Computed values

According to r2SCAN+U, CoOF [P212121] has a formation enthalpy of -1.49 eV/atom.
According to r2SCAN+rVV10, TaPO2N2 [Cc] has a formation enthalpy of -1.66 eV/atom.
According to r2SCAN, Hf3Ge2 [P4/mbm] has a formation enthalpy of -0.76 eV/atom.
According to r2SCAN+rVV10, CsInBr2 [Cmcm] has a formation enthalpy of -1.37 eV/atom.
In experiments on AgO (P21/c), the formation enthalpy is -12 kJ/mol. According to r2SCAN, silver(II) oxide [P6_222] (without spin polarization) has a formation enthalpy of -0.13 eV/atom.
At the HSE06 level, Cu2TiO3 [P21/m] shows a formation enthalpy of -1.81 eV/atom.
According to r2SCAN+U, MgNiCo3O8 [R3m] has a formation enthalpy of -1.28 eV/atom.
At the PBE level, YSc2SbO4 [P4/mmm] shows a formation enthalpy of -2.81 eV/atom.
At the r2SCAN+U level, Li2FeW2O8 [P-1] shows a formation enthalpy of -2.23 eV/atom.
At the r2SCAN level, CaY4Ni2Bi [I4/mcm] shows a formation enthalpy of -0.45 eV/atom.
At the r2SCAN+rVV10 level, rubidium selenide [P-62m] shows a formation enthalpy of -1.26 eV/atom.
Experiment gives CrF2 (P21/c) a formation enthalpy of -757 kJ/mol, or -2.62 eV/atom (298 K). At the r2SCAN+U+rVV10 level, chromium(II) fluoride [R-3] shows a formation enthalpy of -2.64 eV/atom.